Formula & Symmetry & Case & Theory & Result \\
\hline
Ge2Si11C & Imm2 & +2.4% biaxial strain in the (100) plane & GGA-PBEsol & density of states within about 0.4 eV of the Fermi energy 0.088 states/eV per atom; strain energy 13.18 meV atom⁻¹; mean biaxial stress (tension positive) 4.557 GPa \\
ordered PtSSe$_{0.5}$Te$_{0.5}$ & P2$_{1}$/m, #11 & under an applied pressure of 2 GPa & rSCAN & density of states within about 0.4 eV of the Fermi energy 0.245 states/eV per atom \\